{"compound": "BaNb2O6", "space_group": "C2221", "system": "(130) surface", "method": "DFT-r2SCAN", "γ_surf [J/m^2]": 1.00}
{"compound": "PbSb2O6-type CaSb2O6", "space_group": "P-31m", "system": "(10-11) surface", "method": "DFT-r2SCAN", "γ_surf [J/m^2]": 1.06}
{"compound": "tetragonal NbV3Re4", "space_group": "No. 139", "system": "(314) surface", "method": "DFT-r2SCAN", "γ_surf [J/m^2]": 3.52}
{"compound": "orthorhombic Tb5Ag2Sb", "space_group": "No. 33", "system": "(101) surface", "method": "r2SCAN+rVV10", "γ_surf [J/m^2]": 1.33}
{"compound": "orthorhombic Hf4AsN4Te", "space_group": "No. 47", "system": "(001) surface", "method": "DFT-r2SCAN", "γ_surf [J/m^2]": 0.63}
{"compound": "cubic Pb2AlNbO6", "space_group": "No. 225", "system": "(12-32) surface", "method": "DFT-r2SCAN", "γ_surf [J/m^2]": 0.92}
{"compound": "orthorhombic K2PdAs2", "space_group": "No. 63", "system": "(100) surface", "method": "r2SCAN+rVV10", "γ_surf [J/m^2]": 0.23}
{"compound": "orthorhombic Dy2NCl3", "space_group": "No. 60", "system": "(110) surface", "method": "r2SCAN+rVV10", "γ_surf [J/m^2]": 0.47}
{"compound": "monoclinic MnCo5Pt4", "space_group": "No. 12", "system": "(100) surface", "method": "DFT-r2SCAN", "γ_surf [J/m^2]": 2.03}
{"compound": "TaNiBe", "space_group": "P4/nmm", "system": "(100) surface", "method": "DFT-r2SCAN", "γ_surf [J/m^2]": 2.70}
{"compound": "rhombohedral MoHg6As7P7", "space_group": "No. 146", "system": "(0001) surface", "method": "r2SCAN+rVV10", "γ_surf [J/m^2]": 0.22}
{"compound": "rhombohedral NaAcS2", "space_group": "No. 166", "system": "(10-14) surface", "method": "r2SCAN+rVV10", "γ_surf [J/m^2]": 0.54}
{"compound": "K3Ca12Bi4Se3Br9", "space_group": "Pm-3n", "system": "(210) surface", "method": "DFT-r2SCAN", "remark": "may be polar", "γ_surf [J/m^2]": 0.45}
{"compound": "rhombohedral Y2Zn16Al", "space_group": "No. 160", "system": "(12-32) surface", "method": "DFT-r2SCAN", "γ_surf [J/m^2]": 1.27}
{"compound": "monoclinic Co4Sc3Cr2V3O16", "space_group": "No. 3", "system": "(101) surface", "method": "DFT-r2SCAN", "γ_surf [J/m^2]": 1.63}
{"compound": "triclinic LiZn3InS5", "space_group": "No. 1", "system": "(342) surface", "method": "DFT-r2SCAN", "γ_surf [J/m^2]": 0.58}